Computed values

At the r²SCAN level, triclinic K2H4CoS2O10 [#2] (remark: doubtful) shows an effective mass of electrons of 7.05 m0.